Computed values

formula & case & functional & remark & core-level O 1s binding energy (from the vacuum level of the adsorbate-free surface, calibrated to one measured line) [eV] & core-level O 1s binding-energy shift (relative to the substrate's own line) [eV] \\
\hline
bare monoclinic HfO2(001) & surface O atom (bonded to 2 Hf; level with the adsorbate-free surface's top heavy atom) beside intact adsorbed B2H6, coverage 0.95 per nm² & HSE06 ΔSCF on r2SCAN+rVV10 geometries & its lab check passed, but had no case like this; the surface is metastable, as it has a lower form; at best metastable, as a reacted form is lower; a bond of the surface opens & 534.99 & -1.05 \\